Calculated properties

* SrMgRh4 (space group F-43m, #216): DFT-r2SCAN interband part of Im ε(ω) at a photon energy of 3 eV 11, interband part of Im ε(ω) at a photon energy of 5 eV 5.0